Calculated properties

1. alpha-BeCl2 [Ibam]: rev-vdW-DF2 bulk modulus 13 GPa
2. GeS2 [P42/nmc]: LDA bulk modulus 41 GPa; vs measured: GeS2 (amorphous): bulk modulus = 13.5 GPa